RhH(PF3)3* dissociation into RhH(PF3)2* and PF3* on the Al/Rh-terminated RhAl(110) surface by rev-vdW-DF2 => dTS(Rh-P), breaking bond 2.79 Å, TS imaginary mode frequency with a frozen slab (absolute value) 106 cm⁻¹, Bader charge on the adsorbate in the transition state (net) -0.84 e, E_ZPE(TS) − E_ZPE(IS) 0.00 eV